[vdW-DF-C09] titanium cobalt silicide (TiCo2Si6) (P-3m1): density of states within about 0.2 eV of the Fermi level = 0.357 states/eV per atom
[optB88-vdW] Ru3Rh3Al2 (Pmmm): density of states within about 0.2 eV of the Fermi level = 1.183 states/eV per atom